Relaxed structures from a DFT study of Ti on Ga's site near the interface of amorphous Al2O3 on amorphous InGa3Zn2O8

They can include metastable forms and reference structures, such as a clean host or a free molecule. Learned potentials proposed many of the starting structures, and made any amorphous part.

A periodic cell (Al52Ga29In10O158TiZn20, net moment 1 μB), relaxed in r2SCAN:
270
Lattice="11 0 0 0 11 0 0 0 25.3497" pbc="T T T"
Ga 8.345 3.918 0.224
O 7.853 9.387 0.202
O 0.265 9.905 0.265
In 2.49 3.906 0.442
Zn 7.561 0.344 0.723
Zn 3.58 0.677 0.681
O 5.576 7.193 0.689
Ga 9.567 9.095 0.915
Ga 5.518 5.236 0.963
Ga 3.424 7.35 0.997
O 3.662 5.474 1.149
O 8.934 5.477 1.136
O 5.767 3.199 1.201
O 1.499 7.731 1.182
In 10.972 6.193 1.252
O 8.959 2.829 1.596
O 2.972 2.286 1.67
Zn 10.904 2.858 1.697
O 3.279 10.084 1.702
O 0.337 0.977 1.755
Zn 1.421 9.716 1.892
O 8.965 10.561 2.118
O 6.255 0.364 2.178
O 0.783 4.453 2.304
O 9.846 7.805 2.31
Ga 6.018 2.109 2.621
Zn 8.279 6.413 2.748
O 5.989 5.52 2.793
O 3.916 7.813 2.778
O 7.233 8.011 3.064
Ga 10.261 0.378 3.164
Zn 8.695 3.68 3.273
Ga 5.607 7.295 3.346
Ga 3.837 9.852 3.429
Ga 2.809 2.017 3.456
In 7.271 10.023 3.468
O 0.363 9.835 3.59
O 0.922 6.714 3.834
O 7.263 2.481 3.934
O 4.628 2.557 3.865
Zn 4.76 4.595 3.918
Ga 10.689 8.076 3.946
O 2.858 0.339 4.105
Ga 1.247 4.807 4.064
O 9.991 1.894 4.25
O 8.716 5.261 4.285
Zn 2.761 7.136 4.312
O 5.402 9.751 4.383
O 1.736 2.95 4.576
O 3.083 5.221 4.677
O 8.671 10.707 4.898
O 2.936 8.906 5.03
Zn 1.594 10.347 5.111
Ga 8.298 1.548 5.197
O 5.163 7.214 5.173
Ga 5.468 2.467 5.567
O 5.886 4.279 5.628
O 10.033 8.022 5.63
Zn 10.708 2.909 5.847
O 0.503 4.715 5.811
Ga 4.603 8.845 5.966
O 6.636 1.148 6.087
In 7.814 5.006 6.191
Zn 4.808 5.869 6.444
O 8.745 2.891 6.489
In 2.436 3.902 6.532
Zn 10.74 6.348 6.569
O 4.024 2.445 6.739
In 9.122 9.6 6.682
O 0.58 10.32 6.698
O 4.518 10.44 6.983
O 7.087 9.178 7.192
O 0.958 2.483 7.431
Ga 6.296 10.822 7.365
O 9.179 5.785 7.484
O 1.326 7.065 7.46
Zn 1.561 0.632 7.698
O 6.334 6.009 7.674
O 3.644 5.109 7.786
O 4.221 8.03 7.788
Ga 0.862 8.765 7.762
O 8.866 0.277 8.067
Ga 4.432 1.928 8.451
In 8.034 2.225 8.468
O 10.123 8.882 8.477
O 6.118 1.173 8.688
Zn 2.855 6.723 8.694
Ga 3.862 9.773 8.668
In 6.203 7.842 8.762
O 3.138 0.731 8.887
O 2.044 9.479 8.933
Ga 5.475 4.834 8.969
O 7.15 4 9.141
Ga 0.386 2.731 9.203
Zn 8.834 5.083 9.211
O 9.668 3.224 9.538
O 5.482 9.707 9.622
O 0.26 0.889 9.737
O 4.515 3.295 9.677
O 1.605 3.966 9.85
Ga 9.607 10.942 9.769
Ga 9.532 7.932 9.921
O 4.96 6.308 10.022
O 7.776 7.474 10.062
Zn 1.894 0.006 10.338
O 10.026 6.233 10.399
Zn 6.316 0.229 10.54
O 8.213 0.996 10.567
O 2.131 6.907 10.644
Ga 3.088 3.362 10.821
O 9.879 9.494 11
In 0.727 5.4 11.203
O 3.009 9.813 11.329
O 2.477 1.76 11.521
Zn 7.888 6.294 11.622
In 9.145 2.598 11.652
Ga 4.455 6.369 11.775
Ga 2.231 8.292 11.892
O 5.377 0.953 12.107
O 10.971 3.54 12.091
O 8.183 4.481 12.139
O 3.569 4.677 12.054
Zn 3.656 0.212 12.494
O 6.131 6.987 12.482
O 10.285 1.036 12.813
Ga 1.057 1.565 12.754
Ga 9.983 9.194 12.835
O 3.531 7.466 12.981
O 8.672 7.827 12.991
O 0.701 8.365 13.046
O 0.634 5.674 13.319
Ga 6.196 1.903 13.399
O 1.954 0.073 13.487
O 8.04 2.136 13.63
O 5.987 3.703 13.708
Ti 6.971 8.075 13.707
Zn 4.074 4.109 13.779
Al 7.826 4.125 13.822
Al 0.14 4.08 13.853
O 6.652 9.841 13.856
O 1.361 2.798 14.038
Al 0.712 7.086 14.312
O 9.713 10.03 14.454
Ga 9.46 0.953 14.572
O 9.515 4.081 14.617
O 7.479 5.704 14.739
Al 3.749 7.503 14.808
O 4.197 5.693 15.025
O 5.535 1.336 15.101
O 5.726 7.581 15.142
O 3.395 9.302 15.098
Al 2.031 10.481 15.113
O 2.11 6.827 15.294
Al 6.495 10.827 15.328
O 10.353 7.296 15.402
O 3.316 3.422 15.522
Al 5.859 5.763 15.659
Al 8.804 6.468 15.731
Al 1.506 2.512 15.809
O 8.082 0.362 15.909
O 10.556 1.922 15.868
O 0.845 4.304 15.875
Al 2.544 5.139 15.865
O 8.186 8.199 15.929
O 2.328 0.953 16.039
Al 9.966 9.018 15.97
O 0.712 9.666 16.02
Al 4.823 2.676 16.158
Al 9.841 3.566 16.388
O 5.864 4.107 16.478
O 5.757 9.794 16.517
Al 4.09 9.363 16.746
Al 6.566 8.187 16.77
O 9.01 5.175 16.935
O 8.146 2.863 16.965
O 4.116 7.658 17.064
O 6.721 6.355 17.197
Al 7.361 4.401 17.401
Al 8.033 1.201 17.479
O 2.652 5.308 17.612
O 4.391 1.94 17.657
Al 1.207 9.64 17.747
O 2.949 10.209 17.656
O 1.624 2.576 17.763
Al 2.76 1.035 17.91
O 10.214 9.126 18.034
O 10.396 3.477 18.193
Al 2.922 6.983 18.163
O 1.458 7.974 18.221
O 6.608 0.605 18.326
Al 1.274 4.343 18.343
O 9.443 0.826 18.472
Al 0.003 1.813 18.531
O 6.949 8.537 18.463
O 0.965 0.219 18.566
O 0.197 5.737 18.561
Al 10.83 7.436 18.943
Al 9.549 5.061 18.963
Al 7.327 6.828 18.954
O 7.598 4.781 19.107
O 9.076 6.872 19.071
Al 5.213 1.553 19.214
Al 9.536 10.256 19.326
Al 6.456 10.055 19.404
O 4.795 9.351 19.629
O 3.468 0.945 19.665
O 3.517 6.805 19.792
O 6.044 2.906 20.126
O 1.948 4.256 20.072
O 6.02 6.434 20.085
O 0.553 1.905 20.239
O 8.051 10.105 20.22
Al 1.072 0.155 20.465
Al 6.205 4.694 20.543
O 5.783 0.457 20.618
Al 4.976 7.835 20.635
O 2.183 9.745 20.574
O 9.872 4.707 20.677
O 0.271 7.493 20.661
O 10.532 10.313 20.747
Al 3.861 10.472 20.672
Al 3.009 5.497 20.835
Al 1.374 3.036 21.252
O 4.436 4.59 21.381
Al 6.647 1.806 21.491
Al 1.808 8.16 21.531
Al 0.122 5.834 21.551
O 6.345 8.603 21.556
O 1.877 6.261 21.943
O 3.671 8.225 21.88
Al 7.692 9.589 21.887
O 8.326 2.355 21.963
O 7.256 4.887 22.031
Al 8.941 4.221 22.145
O 1.085 0.41 22.258
O 2.754 2.452 22.251
O 0.488 3.991 22.402
O 3.989 10.94 22.477
Al 10.703 10.186 22.583
Al 4.194 3.394 22.671
O 9.176 9.066 22.709
O 7.174 0.123 22.831
O 5.689 2.465 22.84
O 9.839 6.044 22.761
Al 2.554 0.826 23.044
O 0.893 8.838 23.025
Al 6.635 5.777 23.445
O 5.062 6.396 23.376
Al 8.522 1.385 23.464
Al 4.274 7.915 23.483
Al 5.446 10.819 23.527
Al 9.306 7.483 23.551
O 10.018 0.487 23.861
O 9.305 3.764 23.934
O 7.633 7.126 24.034
Al 0.072 3.971 24.08
O 5.454 9.15 24.12
O 4.083 3.498 24.426
O 2.944 8.024 24.628
O 2.138 0.557 24.695
Al 5.74 2.607 24.773
O 6.674 4.591 24.822
Al 1.116 8.396 24.777
O 5.149 0.877 24.898
O 7.563 1.925 24.861
O 0.95 5.178 24.994
O 10.329 7.711 24.98
O 0.541 2.599 25.084
Al 6.638 8.212 25.067
Al 0.431 0.757 25.235

A periodic cell (Al52Ga29In10O158TiZn20, charge +1), relaxed in r2SCAN:
270
Lattice="11 0 0 0 11 0 0 0 25.3497" pbc="T T T"
Ga 8.332 3.905 0.234
O 7.849 9.392 0.199
O 0.255 9.912 0.273
In 2.481 3.914 0.447
Zn 7.546 0.337 0.715
Zn 3.564 0.682 0.683
O 5.565 7.204 0.664
Ga 9.564 9.099 0.911
Ga 5.514 5.248 0.958
Ga 3.419 7.359 0.997
O 3.659 5.483 1.147
O 8.93 5.47 1.129
O 5.777 3.209 1.212
In 10.968 6.196 1.237
O 1.497 7.737 1.177
O 8.954 2.826 1.615
O 2.978 2.296 1.669
Zn 10.899 2.863 1.711
O 3.281 10.082 1.696
O 0.34 0.984 1.766
Zn 1.424 9.721 1.889
O 8.965 10.561 2.12
O 6.256 0.364 2.182
O 0.787 4.459 2.296
O 9.843 7.799 2.293
Ga 6.023 2.106 2.622
Zn 8.279 6.412 2.742
O 5.993 5.534 2.784
O 3.918 7.819 2.776
O 7.234 8.013 3.051
Ga 10.262 0.376 3.165
Zn 8.675 3.684 3.276
Ga 5.607 7.306 3.342
Ga 3.845 9.856 3.421
Ga 2.82 2.025 3.452
In 7.277 10.021 3.461
O 0.367 9.836 3.582
O 0.942 6.723 3.812
O 4.638 2.563 3.865
Zn 4.772 4.596 3.902
Ga 10.698 8.075 3.917
O 7.259 2.467 3.951
Ga 1.257 4.823 4.049
O 2.868 0.346 4.092
O 10.003 1.883 4.262
O 8.707 5.258 4.284
Zn 2.768 7.147 4.328
O 5.41 9.762 4.376
O 1.747 2.96 4.566
O 3.101 5.226 4.671
O 8.672 10.701 4.896
O 2.944 8.922 5.022
Zn 1.605 10.366 5.096
Ga 8.315 1.538 5.202
O 5.164 7.233 5.167
Ga 5.502 2.473 5.557
O 5.902 4.289 5.614
O 9.988 7.995 5.566
Zn 10.714 2.941 5.839
O 0.514 4.732 5.788
Ga 4.609 8.865 5.959
O 6.661 1.162 6.119
In 7.815 5.012 6.194
Zn 4.813 5.879 6.42
O 8.768 2.881 6.486
In 2.459 3.908 6.493
Zn 10.741 6.371 6.549
O 4.058 2.469 6.729
In 9.121 9.574 6.658
O 0.579 10.317 6.666
O 4.515 10.456 6.97
O 7.078 9.192 7.168
O 1.405 7.064 7.331
O 0.992 2.54 7.42
Ga 6.285 10.827 7.382
O 9.211 5.737 7.472
Zn 1.485 0.639 7.72
O 6.336 6.027 7.65
Ga 0.903 8.745 7.7
O 3.659 5.106 7.767
O 4.217 8.05 7.784
O 8.906 0.251 8.059
O 10.14 8.673 8.29
Ga 4.428 1.944 8.445
In 8.05 2.209 8.446
O 6.118 1.192 8.691
Zn 2.846 6.716 8.671
In 6.187 7.863 8.731
Ga 3.846 9.8 8.658
O 3.133 0.744 8.855
Ga 5.457 4.835 8.927
O 2.028 9.484 8.91
O 7.131 3.986 9.055
Ga 0.411 2.78 9.19
Zn 8.803 5.063 9.197
O 9.682 3.226 9.52
O 0.327 0.912 9.572
O 5.489 9.751 9.591
O 4.499 3.307 9.674
Ga 9.658 0.017 9.765
Ga 9.524 7.944 9.829
O 1.627 3.959 9.936
O 4.948 6.316 9.981
O 7.763 7.512 9.993
Zn 1.919 0.06 10.328
O 9.937 6.236 10.409
Zn 6.321 0.265 10.545
O 8.226 1.041 10.509
O 2.013 6.893 10.561
O 9.931 9.498 10.793
Ga 3.13 3.359 10.899
In 0.631 5.378 11.192
O 3.031 9.836 11.274
O 2.548 1.731 11.567
Zn 7.976 6.392 11.581
In 9.135 2.552 11.676
Ga 4.576 6.352 11.754
Ga 2.206 8.302 11.758
O 10.905 3.485 12.102
O 8.183 4.5 12.062
O 3.747 4.649 12.109
O 5.486 1.004 12.162
O 10.535 0.542 12.384
Zn 3.798 0.166 12.484
O 6.206 6.952 12.487
Ga 10.099 9.604 12.708
Ga 1.149 1.311 12.786
O 3.561 7.495 12.829
O 8.68 8.206 12.871
O 0.686 8.427 12.92
O 0.507 5.642 13.281
O 8.222 1.68 13.498
Ga 6.378 1.865 13.504
O 2.189 10.973 13.578
Ti 7.08 8.02 13.749
Zn 4.383 4.199 13.843
Al 7.877 4.502 13.777
O 6.263 3.682 13.869
Al 0.08 4.004 13.863
O 6.592 9.776 14.013
O 1.143 2.575 14.057
Al 0.647 7.134 14.165
O 7.83 6.121 14.479
O 9.792 10.128 14.523
O 9.406 3.935 14.586
Al 3.707 7.513 14.607
Ga 9.322 0.893 14.82
O 4.118 5.75 15.033
O 2.066 6.86 15.127
O 5.542 1.39 15.164
O 3.468 9.19 15.208
Al 2.164 10.438 15.229
O 5.756 7.569 15.284
O 3.296 3.435 15.434
O 10.428 7.357 15.393
Al 6.39 10.809 15.424
O 0.808 4.29 15.707
Al 2.432 5.165 15.747
Al 1.505 2.505 15.802
Al 8.893 6.582 15.777
O 10.449 1.892 15.996
Al 10.066 9.06 15.967
O 7.968 0.34 16.051
O 2.348 0.967 16.083
O 8.333 8.302 16.054
O 0.78 9.668 16.063
Al 4.773 2.75 16.216
Al 5.303 6.104 16.316
Al 9.691 3.531 16.394
O 5.663 4.304 16.667
O 5.742 9.77 16.663
Al 6.756 8.292 16.834
O 8.955 5.185 16.871
Al 4.133 9.165 16.878
O 7.989 2.893 16.996
O 4.184 7.402 17.216
O 6.778 6.444 17.311
Al 7.29 4.498 17.405
O 2.571 5.266 17.523
Al 7.939 1.233 17.588
O 2.959 10.144 17.625
O 4.354 1.976 17.7
O 1.581 2.604 17.734
Al 1.214 9.619 17.798
Al 2.749 1.009 17.919
O 10.274 9.134 18.105
O 10.33 3.487 18.173
Al 2.837 6.864 18.237
O 1.47 7.94 18.235
O 6.547 0.604 18.429
Al 1.246 4.319 18.371
O 0.988 0.237 18.544
O 9.413 0.839 18.486
Al 10.97 1.812 18.48
O 0.184 5.726 18.559
O 7.028 8.583 18.564
Al 9.534 5.044 18.995
Al 10.829 7.433 18.973
O 7.597 4.789 19.131
Al 7.351 6.867 19.053
O 9.094 6.861 19.108
Al 5.171 1.542 19.256
Al 9.525 10.276 19.35
Al 6.433 10.026 19.549
O 4.735 9.322 19.585
O 3.424 0.918 19.676
O 3.487 6.741 19.833
O 1.938 4.258 20.09
O 6.006 6.43 20.122
O 0.534 1.921 20.201
O 6.034 2.881 20.163
O 8.065 10.233 20.288
Al 1.075 0.175 20.45
Al 6.2 4.673 20.562
Al 4.945 7.826 20.623
O 2.156 9.734 20.57
O 5.699 0.431 20.687
O 9.879 4.693 20.698
O 0.285 7.462 20.685
O 10.548 10.312 20.749
Al 3.841 10.447 20.692
Al 2.998 5.467 20.914
Al 1.356 3.013 21.255
O 4.436 4.566 21.41
O 6.357 8.707 21.41
Al 6.64 1.772 21.52
Al 1.795 8.162 21.55
Al 0.129 5.811 21.59
O 3.67 8.247 21.872
Al 7.707 9.636 21.918
O 8.318 2.359 21.963
O 7.255 4.883 22.04
O 1.877 6.259 22.006
Al 8.93 4.203 22.15
O 1.071 0.448 22.243
O 2.748 2.448 22.253
O 0.493 3.982 22.414
O 3.951 10.922 22.507
Al 10.705 10.209 22.581
Al 4.193 3.368 22.689
O 9.181 9.073 22.717
O 9.835 6.025 22.788
O 7.168 0.152 22.854
O 5.683 2.439 22.868
O 0.895 8.864 23.032
Al 2.533 0.83 23.053
O 5.071 6.427 23.326
Al 6.63 5.78 23.445
Al 8.541 1.439 23.488
Al 4.265 7.931 23.482
Al 5.429 10.843 23.529
Al 9.308 7.483 23.55
O 10.018 0.505 23.871
O 9.298 3.717 23.936
O 7.628 7.141 24.012
Al 0.064 3.966 24.088
O 5.477 9.155 24.072
O 4.079 3.494 24.441
O 2.945 8.042 24.628
O 2.121 0.558 24.702
Al 5.731 2.603 24.792
O 6.667 4.605 24.825
Al 1.113 8.411 24.78
O 5.149 0.871 24.924
O 7.557 1.941 24.884
O 0.944 5.181 24.989
O 10.33 7.717 24.976
O 0.54 2.606 25.102
Al 6.637 8.222 25.053
Al 0.421 0.764 25.248

A periodic cell (Al52Ga29In10O158TiZn20, charge +1), relaxed in r2SCAN:
270
Lattice="11 0 0 0 11 0 0 0 25.3497" pbc="T T T"
Ga 8.349 3.9 0.229
O 7.853 9.379 0.221
O 0.268 9.9 0.276
In 2.503 3.902 0.435
Zn 7.544 0.33 0.717
Zn 3.586 0.677 0.678
O 5.594 7.194 0.728
Ga 9.572 9.09 0.922
Ga 5.529 5.234 0.965
Ga 3.424 7.34 1.005
O 5.778 3.194 1.209
O 3.671 5.467 1.163
O 8.932 5.459 1.16
In 10.966 6.186 1.245
O 1.5 7.722 1.195
O 8.963 2.818 1.615
O 2.977 2.289 1.677
Zn 10.911 2.865 1.69
O 3.283 10.098 1.722
O 0.348 0.983 1.754
Zn 1.431 9.702 1.891
O 8.967 10.551 2.137
O 6.261 0.36 2.192
O 0.768 4.46 2.327
O 9.85 7.796 2.321
Ga 6.025 2.104 2.626
O 5.995 5.511 2.804
Zn 8.285 6.411 2.76
O 3.913 7.816 2.787
Ga 10.276 0.379 3.148
O 7.242 7.999 3.113
Zn 8.676 3.694 3.265
Ga 5.605 7.288 3.337
Ga 3.841 9.861 3.444
Ga 2.812 2.016 3.459
In 7.274 10.015 3.473
O 0.367 9.833 3.591
O 4.634 2.557 3.871
Zn 4.756 4.591 3.912
O 0.93 6.717 3.88
O 7.262 2.474 3.955
Ga 10.695 8.077 3.951
O 2.863 0.346 4.128
Ga 1.248 4.812 4.077
O 10.005 1.857 4.274
O 8.721 5.253 4.303
Zn 2.774 7.137 4.327
O 5.404 9.765 4.401
O 1.74 2.946 4.586
O 3.09 5.212 4.691
O 8.642 10.693 4.933
O 2.932 8.913 5.043
Zn 1.587 10.352 5.109
Ga 8.31 1.539 5.204
O 5.144 7.22 5.173
Ga 5.49 2.473 5.562
O 5.897 4.284 5.635
O 10.036 8.023 5.636
Zn 10.73 2.893 5.842
O 0.515 4.702 5.832
Ga 4.597 8.85 5.972
O 6.654 1.17 6.127
In 7.818 4.998 6.203
Zn 4.81 5.87 6.439
O 8.769 2.88 6.497
In 2.451 3.888 6.527
Zn 10.744 6.343 6.563
O 4.05 2.453 6.743
In 9.124 9.594 6.691
O 0.562 10.323 6.688
O 4.52 10.441 6.995
O 7.095 9.184 7.22
O 0.979 2.465 7.441
O 1.334 7.065 7.447
Ga 6.294 10.821 7.371
O 9.183 5.783 7.485
Zn 1.56 0.601 7.725
O 6.328 6.021 7.677
Ga 0.862 8.761 7.742
O 3.644 5.107 7.782
O 4.214 8.037 7.809
O 8.89 0.272 8.084
Ga 4.45 1.933 8.453
In 8.045 2.212 8.463
O 10.129 8.861 8.465
O 6.129 1.168 8.703
Zn 2.85 6.716 8.692
Ga 3.862 9.78 8.682
In 6.196 7.844 8.776
O 3.154 0.747 8.897
O 2.029 9.534 8.892
Ga 5.477 4.838 8.962
O 7.154 3.993 9.091
Ga 0.396 2.733 9.203
Zn 8.834 5.077 9.211
O 9.675 3.218 9.533
O 5.484 9.71 9.633
O 0.269 0.895 9.744
O 4.524 3.303 9.675
O 1.61 3.967 9.849
Ga 9.618 10.952 9.787
Ga 9.533 7.929 9.91
O 4.965 6.301 10.03
O 7.778 7.476 10.058
Zn 1.912 0.03 10.351
O 10.018 6.229 10.395
Zn 6.321 0.23 10.548
O 8.223 1.002 10.571
O 2.086 6.92 10.609
Ga 3.095 3.367 10.82
O 9.884 9.494 10.985
In 0.721 5.399 11.206
O 3.015 9.802 11.304
O 2.487 1.762 11.513
Zn 7.919 6.308 11.637
In 9.163 2.599 11.662
Ga 4.505 6.354 11.796
Ga 2.239 8.278 11.876
O 5.383 0.945 12.109
O 10.982 3.545 12.092
O 8.187 4.478 12.12
O 3.58 4.677 12.051
Zn 3.671 0.187 12.495
O 6.16 6.984 12.49
O 10.301 1.03 12.796
Ga 1.073 1.562 12.756
Ga 9.997 9.195 12.827
O 3.544 7.461 12.959
O 8.69 7.831 12.972
O 0.71 8.365 13.029
O 0.634 5.681 13.309
Ga 6.204 1.9 13.4
O 1.97 0.064 13.473
O 8.05 2.128 13.611
O 5.995 3.701 13.684
Ti 6.996 8.079 13.725
Zn 4.077 4.1 13.78
Al 7.832 4.131 13.81
Al 0.16 4.085 13.871
O 6.667 9.841 13.854
O 1.387 2.798 14.025
Al 0.714 7.092 14.307
O 9.721 10.032 14.441
Ga 9.469 0.951 14.565
O 9.517 4.076 14.603
O 7.486 5.709 14.725
Al 3.758 7.503 14.795
O 4.204 5.693 15.009
O 5.545 1.336 15.097
O 5.727 7.582 15.134
O 3.406 9.301 15.084
Al 2.042 10.48 15.108
O 2.119 6.832 15.278
Al 6.505 10.827 15.331
O 10.355 7.3 15.396
O 3.326 3.423 15.52
Al 5.865 5.764 15.651
Al 8.807 6.467 15.729
O 10.564 1.925 15.846
Al 1.519 2.515 15.801
O 0.851 4.31 15.833
O 8.093 0.361 15.904
Al 2.549 5.144 15.857
O 8.178 8.201 15.898
O 2.338 0.954 16.028
Al 9.973 9.023 15.967
O 0.72 9.666 16.008
Al 4.83 2.676 16.16
Al 9.838 3.56 16.381
O 5.873 4.107 16.465
O 5.762 9.793 16.512
Al 4.095 9.359 16.738
Al 6.566 8.184 16.767
O 9.016 5.171 16.925
O 8.149 2.859 16.957
O 4.123 7.655 17.059
O 6.731 6.354 17.186
Al 7.367 4.398 17.397
Al 8.041 1.198 17.478
O 2.652 5.308 17.603
O 2.954 10.207 17.645
O 4.398 1.94 17.657
Al 1.211 9.639 17.739
O 1.63 2.58 17.751
Al 2.767 1.033 17.908
O 10.217 9.128 18.019
O 10.402 3.473 18.183
Al 2.929 6.983 18.162
O 1.463 7.973 18.214
O 6.615 0.604 18.322
Al 1.29 4.34 18.356
O 9.451 0.824 18.47
Al 0.01 1.812 18.532
O 6.958 8.536 18.456
O 0.975 0.219 18.561
O 0.207 5.729 18.565
Al 10.84 7.431 18.939
Al 9.557 5.056 18.962
Al 7.337 6.827 18.951
O 7.604 4.781 19.102
O 9.086 6.87 19.06
Al 5.22 1.554 19.215
Al 9.54 10.251 19.323
Al 6.464 10.056 19.397
O 4.806 9.348 19.633
O 3.476 0.942 19.662
O 3.523 6.802 19.79
O 6.048 2.908 20.129
O 1.964 4.25 20.076
O 6.03 6.435 20.084
O 0.565 1.904 20.237
O 8.056 10.095 20.22
Al 1.081 0.151 20.463
Al 6.213 4.696 20.546
O 5.793 0.457 20.618
Al 4.984 7.833 20.638
O 2.195 9.742 20.577
O 9.876 4.706 20.677
O 0.278 7.493 20.658
O 10.54 10.308 20.742
Al 3.872 10.473 20.672
Al 3.018 5.497 20.841
Al 1.383 3.031 21.256
O 4.447 4.597 21.394
Al 6.654 1.808 21.492
Al 0.126 5.834 21.549
Al 1.815 8.156 21.531
O 6.348 8.593 21.574
O 1.879 6.257 21.945
O 3.678 8.209 21.886
Al 7.697 9.582 21.888
O 8.333 2.353 21.97
O 7.263 4.886 22.035
Al 8.949 4.218 22.149
O 1.09 0.406 22.258
O 2.763 2.448 22.256
O 0.49 3.985 22.402
O 3.998 10.934 22.48
Al 10.71 10.18 22.58
Al 4.203 3.391 22.674
O 9.183 9.063 22.712
O 7.182 0.115 22.839
O 5.697 2.459 22.846
O 9.848 6.041 22.765
Al 2.56 0.819 23.043
O 0.899 8.833 23.03
O 5.069 6.392 23.422
Al 8.528 1.374 23.466
Al 6.643 5.772 23.452
Al 4.277 7.912 23.491
Al 5.454 10.811 23.531
Al 9.311 7.48 23.552
O 10.027 0.482 23.867
O 9.312 3.767 23.944
O 7.643 7.12 24.046
Al 0.079 3.97 24.08
O 5.455 9.145 24.135
O 4.093 3.49 24.432
O 2.949 8.021 24.642
O 2.145 0.552 24.697
Al 5.75 2.603 24.775
O 6.682 4.584 24.831
Al 1.12 8.392 24.781
O 5.166 0.869 24.909
O 7.576 1.922 24.87
O 0.958 5.172 25.003
O 10.331 7.706 24.988
O 0.551 2.599 25.089
Al 6.64 8.203 25.073
Al 0.436 0.754 25.231
